According to PET-OMat-S (machine-learned potential), Lu2PdAg (P4/mmm) (remark: without LO-TO splitting) has a maximum zone-center phonon frequency (no LO-TO splitting) of 116 1/cm.